Simulation summary

## hexagonal Sc-Nb compound ScNb (space group P-6m2), (11-20) surface, t_film = 9.2 Å
DFT (PBE) results
γ_surf: 1.27 J m⁻²

## alpha-PbO2-type GeO2, (001) surface, t_film = 7.2 Å
DFT (PBEsol) results
remark: doubtful
γ_surf: 1.49 J m⁻²

## rhombohedral ordered Ga0.5Al0.5N (space group R-3m), (11-20) surface, t_film = 7.4 Å
DFT (PBE) results
γ_surf: 2.34 J m⁻²

## orthorhombic TiSi2 (titanium silicide) (space group Immm), (010) surface, t_film = 15.4 Å
DFT (PBEsol) results
remark: doubtful: it includes the strain energy of another functional's geometry
γ_surf: 2.09 J m⁻²

## MnS2 (space group Fd-3m), (001) surface, 4.7 Å film
PET-OMat-S (machine-learned potential) results
γ_surf: 0.46 J m⁻²

## monoclinic ordered RuGe0.5Si0.5 (space group P21), (001) surface, t_film = 4.8 Å
DFT (PBE) results
γ_surf: 1.97 J m⁻²

## Sb4Se3Te3 (space group C2/m), (010) surface, 4.1 Å film
PET-OMAD-S+D3(BJ) (machine-learned potential) results
γ_surf: 0.51 J m⁻²

## monoclinic RuPtGeSi (space group P21), (001) surface, t_film = 4.9 Å
PET-OMat-S (machine-learned potential) results
γ_surf: 1.40 J m⁻²

## RuAl2 (space group I4/mmm), (100) surface, 12.5 Å film
DFT (r2SCAN) results
γ_surf: 2.71 J m⁻²

## rhombohedral HfTaC2 (hafnium tantalum carbide) (space group R-3m), (11-20) surface, t_film = 8.0 Å
DFT (PBEsol) results
γ_surf: 3.74 J m⁻²

## fct FePt, (110) surface, t_film = 11.4 Å
PET-OMat-S (machine-learned potential) results
γ_surf: 2.23 J m⁻²

## orthorhombic tridymite (SiO2) (space group C2221), (110) surface, t_film = 13.1 Å
MACE-MPA-0 (machine-learned potential) results
γ_surf: 1.70 J m⁻²
experimental value: SiO2 (amorphous): mean surface energy 0.259 J/m² (296 K, heat of solution)

## orthorhombic Sr3As4 (strontium arsenide) (space group Fdd2), (010) surface, t_film = 8.9 Å
DFT (r2SCAN) results
γ_surf: 0.55 J m⁻²

## orthorhombic ordered W0.5Mo0.5 (space group Cmmm), (100) surface, t_film = 6.3 Å
DFT (PBEsol) results
γ_surf: 3.99 J m⁻²

## hexagonal Mo-Ru compound MoRu (space group P-6m2), (11-20) surface, t_film = 6.9 Å
DFT (PBE) results
γ_surf: 2.65 J m⁻²

## hexagonal Ta2NbN3 (tantalum niobium nitride) (space group P-62c), (10-10) surface, t_film = 9.1 Å
DFT (PBE) results
γ_surf: 3.03 J m⁻²